{"formula": "AgFeSr2O6", "sg": "No. 148", "xc": "PBEsol", "volume [Å³/atom]": 12.0}
{"formula": "Na2BaSrSb2", "sg": "P-4m2", "xc": "PBEsol", "volume [Å³/atom]": 38.0}
{"formula": "AgIrCaBaN", "sg": "No. 74", "case": "(001) biaxial strain, ε = +1%", "xc": "HISS+SOC", "volume [Å³/atom]": 22.8}
{"formula": "Ga3Ni2Co", "sg": "No. 123", "xc": "r2SCAN+rVV10", "volume [Å³/atom]": 11.7}